Calculated properties

OsRu₃Si₄ [R3], (022̄1)-oriented surface by r2SCAN meta-GGA (remark: may be polar) -> E_surf 2.48 J/m2
CdGa2SiAs4 [I-42m], (103) surface by r2SCAN+rVV10 -> E_surf 0.88 J/m2
Sr4Sb2Se [I-42d], (112) surface by r2SCAN+rVV10 (remark: may be polar) -> E_surf 0.69 J/m2
Ni₆Si₂B [P6̄2m], (213̄1)-oriented surface, non-spin-polarized by r2SCAN meta-GGA -> E_surf 2.30 J/m2
GaNaTe₂ [I4/mcm], (110)-oriented surface by r2SCAN+rVV10 (remark: may be polar) -> E_surf 0.71 J/m2
Mg6PdO8 [Fm-3m], (311) surface by r2SCAN meta-GGA (remark: may be polar) -> E_surf 2.16 J/m2
Bi₂Mn₃Sb [P6₃/mmc], (101̄0)-oriented surface by r2SCAN meta-GGA -> E_surf 0.67 J/m2
TaZrB₄ [P6/mmm], (112̄4)-oriented surface by r2SCAN meta-GGA -> E_surf 2.41 J/m2